First-principles data

We ran r²SCAN on tetragonal ZnCu₂Pt (P4/mmm) and found that its enthalpy of formation is -0.33 eV atom⁻¹.
We ran r2SCAN+rVV10 on trigonal Sr₂N (P-3m1) and found that its unscreened free-carrier plasma energy ħω_p is 2.66 eV, its minimum unscreened plasma energy over polarizations is 1.03 eV, its energy of the lowest plasmon mode is 1.30 eV, its interband absorption edge is 1.57 eV, its optical transparency window width ΔE above the plasmon is 0.27 eV and its total solar absorptance of an opaque surface is 69 %.
When Sc3Mg2Ag4 (P-3m1) is calculated with r²SCAN, the bulk modulus B_0 is 73 GPa.
When monoclinic SnRh₃Te₅ (P2/m) is calculated with HSE06, the calculated E_gap with SO coupling is 0.00 eV.
We ran r2SCAN+rVV10 on rhombohedral BiYLaAs (R3m) and found that its average net Bader charge per La atom is 1.59 e, its average net Bader charge per Y atom is 1.76 e, its average net Bader charge per Bi atom is -1.57 e and its average net Bader charge per As atom is -1.79 e.
We ran r²SCAN on YSc2MgO (P4/mmm) (remark: metallic, and in good metals electrons carry most of the heat) and found that its Wiedemann–Franz electronic thermal conductivity at 300 K is 21 W m-1 K-1, its bulk/shear modulus ratio is 1.44, its longitudinal elastic wave velocity (v_l) is 6.54 km s⁻¹, its transverse speed of sound is 3.93 km s⁻¹, its mean acoustic wave velocity is 4.34 km s⁻¹, its characteristic Debye temperature Θ is 480 K and its glass limit of κ_lat is 1.1 W m-1 K-1.
We ran r²SCAN on Hf4MnIn3 (P4/mmm) and found that its enthalpy of formation is -0.21 eV atom⁻¹.
When C7H3FIN (P-1) is calculated with r2SCAN+rVV10, the n(C 2p) per atom summed over filled states is 2.6, the mean energy of the filled carbon 2p states measured from the valence band edge is -4.88 eV, the n(H 1s) per atom summed over filled states is 0.7, the mean energy of the filled hydrogen 1s states measured from the valence band edge is -5.66 eV, the n(N 2p) per atom summed over filled states is 3.5 and the mean energy of the filled nitrogen 2p states measured from the valence band edge is -3.32 eV.
When monoclinic Bi₂AcRb₃Se₆ (C2/m) is calculated with r2SCAN+rVV10, the V/N is 33.0 Å3/atom.
When MgHgO2 (R-3m) is calculated with r²SCAN, the in-plane (ab) electron effective mass is 0.37 m_0 and the conduction-band effective mass along c is 1.1 m_0.
We ran r²SCAN on Ir-193 Mossbauer data on tetragonal Ir₃RhSr₂Ge₄ (P-4m2) and found that its average isomer shift relative to Ir metal is 0.44 mm/s.
We ran HSE06 on orthorhombic AlBiAg₂Se₄ (Pmn2₁) and found that its calculated bandgap is 1.46 eV.